DFT results

Task: estimate the CCSD(T)//PBE0-D3(BJ) result for the gas-phase reaction LaCp2(NHtBu) → LaCp2 + NHtBu (remark: not checked against measurements; a large T1 diagnostic).
Answer: BDE at 298 K 377.2 kJ/mol